First-principles data

Compound & Symmetry & Method & Remark & Top optical phonon [cm⁻¹] \\
\hline
AlIn$_3$Y$_6$Zn$_2$ & No. 107 & GGA-PBEsol & without LO-TO splitting & 231 \\
BeO$_4$Zn$_3$ & No. 115 & r²SCAN+D3(BJ) & without LO-TO splitting & 794 \\